With TM, we obtain for PuO (#166) (+2.4% axial strain in the [1-100] direction) a net magnetic moment μ of 0.00 μB per atom.

With HISS, we obtain for NiY<sub>6</sub>Ge<sub>2</sub> (#189) (under biaxial strain of -1% in the (10-10) plane) a computed E<sub>gap</sub> of 0.00 eV.

Calculations on Cs2TaBr6 (Fm-3m) with PBEsol yield a density of states within about 0.2 eV of the Fermi energy of 1.014 states/eV per atom.

Calculations on Al<sub>3</sub>Ni<sub>3</sub>PtCo (#38) with HSE06 yield a computed E<sub>gap</sub> of 0.00 eV.

With PBEsol0, we obtain for C<sub>14</sub>H<sub>12</sub>Br<sub>4</sub> (#2) (pressurized to 0.5 GPa) a computed minimum direct band gap of 4.324 eV.

Calculations on double perovskite CoFeLa<sub>2</sub>O<sub>6</sub> (#148) with SCAN yield a maximum local spin moment of 3.971 Bohr magnetons.

Calculations on InSb<sub>2</sub>Se<sub>4</sub> (#12) (ordered C2/m structure with 40% unlike-atom pairs) with r2SCAN+D3(BJ) yield a density of states within about 0.4 eV of the Fermi energy of 0.370 states/eV per atom.

Calculations on RbCsO<sub>8</sub>BrCl (#160) with evGW0@r2SCAN yield a threshold energy for strong absorption (10 per micrometer) of 10.18 eV, a 589 nm reflectivity of 3.791 %, an index of refraction at 589 nm of 1.484, a k at 589 nm of 0.000, an index of refraction at 193 nm of 1.555 and a k at 193 nm of 0.000.

With PBEsol, we obtain for Ru<sub>3</sub>V (#139) a formation energy from the elements of -0.05 eV per atom.

With LAK, we obtain for Ge4Si3C (R3m) a density of states within about 0.2 eV of the Fermi energy of 0.048 states/eV per atom.

Calculations on ScCa<sub>3</sub>NSb<sub>2</sub> (#71) (+0.5% axial strain in the [010] direction) with HSE06 yield a maximum first-shell bond length around calcium of 2.575 Å and a mean transverse strain ε<sub>trans</sub> of -0.075 %.

Calculations on Zn<sub>3</sub>Cd<sub>2</sub>STe<sub>4</sub> (#160) with Stillinger-Weber (force field) yield a frequency of the lowest Γ-point optical mode (negative values denote imaginary frequencies) of 32.80 cm⁻¹.